Simulation summary

Pt3Au(110) surface [P4/mmm, tetragonal], 7.9 Å thick film by vdW-DF3-opt1 (remark: doubtful: it includes the strain energy of another functional's geometry) => surface energy 2.02 J/m^2